[r2SCAN+rVV10] ZrLaON glass (34.2 at.% Zr, 3.8 at.% La, 37.8 at.% O and 24.2 at.% N) (remark: a learned potential made the glass): vibrational specific heat (harmonic, T = 100 K) = 0.168 J/g·K, vibrational specific heat (harmonic, T = 150 K) = 0.259 J/g·K, vibrational specific heat (harmonic, T = 200 K) = 0.329 J/g·K, vibrational specific heat (harmonic, T = 250 K) = 0.380 J/g·K, vibrational specific heat (harmonic, T = 300 K) = 0.416 J/g·K, vibrational specific heat (harmonic, T = 400 K) = 0.462 J/g·K
[r²SCAN] SiTaON glass (30 at.% Si, 5.3 at.% Ta, 47.9 at.% O and 16.8 at.% N) (remark: a learned potential made the glass): energy of formation = -2.331 eV atom⁻¹
[r2SCAN+rVV10] SiC glass (atomic ratio Si:C = 78:22, 2.201 g/cm3) (remark: a learned potential made the glass): Young modulus = 120.680 GPa, mean bond distance = 2.194 Å, formation energy E_f = 0.314 eV atom⁻¹, hydrostatic stress (compression positive) = -5.547 GPa
[HSE] amorphous ZrSiO4, O vacancy (remark: this method missed its lab check; a learned potential made the glass): std. dev. over sites, vertical level vs. VBM, +1 → +2 = 0.86 eV, std. dev. over sites, vertical level vs. VBM, 0 → +1 = 0.77 eV, std. dev. over sites, vertical level vs. VBM, -1 → 0 = 0.14 eV
[r2SCAN+rVV10] indium hafnium silicon oxide glass (Hf/(In+Hf+Si) = 0.19, Si/(In+Hf+Si) = 0.17) (remark: a learned potential made the glass): average Born effective charge of Hf = 4.87 e, average Born effective charge of In = 3.26 e, average Born effective charge of O = -2.14 e, average Born effective charge of Si = 3.33 e
[r2SCAN+rVV10] Te-Ag-Si glass (19 at.% Ag and 7 at.% Si, balance Te) (remark: a learned potential made the glass): mass density = 6.145 g/cm³, Young modulus = 27.592 GPa, mean coordination number (MCN) = 3.433, mean bond distance = 2.809 Å, formation energy E_f = 0.050 eV atom⁻¹
[r²SCAN] glassy CoZr (atomic ratio Co:Zr = 90:10) (remark: a learned potential made the glass): mass density = 8.60 g/cm³
[r2SCAN+rVV10] Te-In-Se glass (18 at.% In and 12 at.% Se, balance Te) (remark: a learned potential made the glass): vibrational specific heat (harmonic, T = 500 K) = 0.207 J/g·K, vibrational specific heat (harmonic, T = 600 K) = 0.207 J/g·K